Computed values

| crystal | system | theory | remark | log10 uptake-rate ratio, Ru(0001) over SiOCH, at 150 °C (lower bound) | upper bound for the uptake rate on Ru(0001) relative to that on SiOCH, as log10, at 150 °C |
|---|---|---|---|---|---|
| bare Ru(0001) against SiOCH (modelled by methylated amorphous SiO2 with 2.8 Si-CH3 and 1.4 OH per nm²) | initial uptake of bis(ethylcyclopentadienyl)ruthenium with no inhibitor, precursor pressure of 10 Pa | transition-state theory on r2SCAN+rVV10 (no better than guessing on published processes) | this method missed its lab check on sticking probabilities; first steps on ideal surfaces, not a film's selectivity; one patch of a glass that a learned potential made; the limits are for a further step that takes 1 s or no time; the slab may have a lower form; this approach missed its lab check on selectivity; uptake on Ru(0001) may be too high; uptake on SiOCH may be too high | 18.8 | 22.8 |